Ga₃ZnY₄ (space group Pmm2, no. 25), Si_Ga defect (site 3 of 3), substitution level 1/12 | DFT-PBEsol | substitution energy -0.5 eV
GaInNSb (100) surface (space group Pmn2₁, no. 31), t_film = 9.6 Å | GAM | ionisation energy 4.6 eV
Ga₅P₄As (space group I4̄m2, no. 119) | DFT-PBEsol | calculated band gap 1.3 eV; vs measured: GaP0.8As0.2 (alloy, F-43m): band gap 2.06 eV (polycrystal, indirect, photovoltaic and luminescence)
NaCu4S4 (space group P-3m1), neutral Cu vacancy (4-fold site), 36-atom cell | DFT-r2SCAN | density of states N(E) averaged over approximately E_F ± 0.4 eV 0.305 states/eV per atom
Zr3S2Se4, neutral S-on-Se antisite (site 2 of 2) in a sheet, 27-atom cell | DFT-HSE06 | calculated max. energy gap near E_F 1.514 eV | calculated highest occupied to lowest unoccupied eigenvalue gap 1.514 eV
Hg₃SSe₂ (010) surface (space group Cc, no. 9), t_film = 12.8 Å | DFT-r2SCAN | ionisation energy 5.6 eV
rhombohedral BiFeO3 (space group R3c), Na substituting for Fe, 1 in 8 | DFT-HSE06 (remark: doubtful: it includes the strain energy of another functional's geometry) | substitution energy 4.2 eV
Hg₃CdS₂Se₂ (space group Amm2, no. 38) | DFT-HSE06 | directional harmonic mean hole mass ⟨1/m_h*⟩⁻¹ 0.117 m₀
La2Rh2In (space group P4/mbm) | DFT-PBEsol (remark: doubtful) | density of states N(E) averaged over approximately E_F ± 0.2 eV 0.581 states/eV per atom
Rb₂B₂Se₇ (space group P1̄, no. 2) | DSH | calculated max. energy gap near E_F 3.716 eV | calculated highest occupied to lowest unoccupied eigenvalue gap 3.716 eV
ScHfGa6 (space group P4/mmm), neutral Sc-on-Ga antisite (next to 8 Ga and 4 Hf), 32-atom cell | rev-vdW-DF2 | density of states N(E) averaged over approximately E_F ± 0.4 eV 0.382 states/eV per atom
InNbO3 (space group R-3), sheet, 2 layers | DFT (LDA) | calculated band gap 0.9 eV
Ti₂HfSb, (001)-oriented slab, approximately 8 Å thick, indexed in the ordered unit cell, with Zr on the outermost Ti sites | DFT-PBEsol | work function φ 4.0 eV
AgAlO2 (space group Pna21), P substituting for O (3-fold site), 1 in 16 | DFT-r2SCAN | net μ_spin per cell 1 μ_B | highest spin moment of any atom 0.255 μ_B
Ni₂PdCo₂ (110) surface (space group I4/mmm, no. 139), t_film = 5.4 Å | EAM (force field) | surface formation energy 1.8 J/m²
Sc₄SbAs₃O₁₂ (space group R3m, no. 160) | DFT-PBEsol | CBM effective mass 0.93 m₀
SnAuPd₂Sb (space group P3m1, no. 156), Al_Sn defect, substitution level 1/6 | optB88-vdW (remark: doubtful: it includes the strain energy of another functional's geometry) | substitution energy -1.1 eV
Y₅SbBi₄ (100) surface (space group Immm, no. 71), t_film = 4.4 Å | DFT-HSE06 | conduction band minimum below the vacuum level 3.5 eV
ZnRu₅Nb₄ (space group P4/mmm, no. 123) | DFT-PBEsol | E_form -0.2 eV/atom
Pd₄TiZrHf₂Ge₈ (space group I4mm, no. 107) | r2SCAN+SOC | E_form -0.5 eV/atom
Z-phase CrNbN, Co_Cr defect, substitution level 1/8 | PET-OMat-S (machine-learned potential) | substitution energy 0.7 eV
Pt₃Rh₂V₃ (space group Pm, no. 6) | MACE-MPA-0 (machine-learned potential) | G_Hill 90.87 GPa | VRH Young's modulus 239.9 GPa | highest Gamma-point phonon wavenumber of the calculated cell 202.7 cm⁻¹ | excess enthalpy over a mechanical mixture of Amm2 V₃Rh₅ and Amm2 V₃Pt₅ -30.43 meV/atom | VRH Poisson's ratio 0.320 | polycrystalline longitudinal sound velocity 4.999 km s⁻¹
A15 Mo₃Si (space group Pm3̄n, no. 223), Pt_Si defect, substitution level 1/8 | DFT-r2SCAN | substitution energy 0.8 eV
RhMg₂ (space group P6̄2m, no. 189), Li_Mg defect (12-fold site), substitution level 1/18 | DFT-PBEsol | substitution energy 0.4 eV